With RPBE, we obtain for a 4-atom Ru cluster on bare TiN(100) (lowest form found, unreacted with the surface) (remark: the same calculation in r2SCAN+rVV10 missed its lab check) a −E_form per atom of the adsorbed cluster, relative to isolated adatoms (positive = stable) of 0.86 eV, a ΔE for detaching one adatom to infinite separation on the surface of 1.32 eV, a formation energy per atom with respect to bulk metal of 1.97 eV, a binding energy per atom relative to free atoms (positive = bound) of 4.00 eV and a dissociation energy into adsorbed 2-atom and 2-atom clusters of 1.57 eV.
Calculations on a 4-atom Cu cluster on Si(100)-(2×1), with one H on each dimer atom (lowest form found, unreacted with the surface) with r²SCAN+rVV10 (remark: this method missed its lab check; an atom lies within the surface; includes the cost of raising sunken adatoms to the surface; rests on an intact structure that is metastable against reacting with the surface; the flat form isn't level) yield a −E_form per atom of the adsorbed cluster, relative to isolated adatoms (positive = stable) of 0.54 eV and a ΔE for detaching one adatom to infinite separation on the surface of 0.95 eV.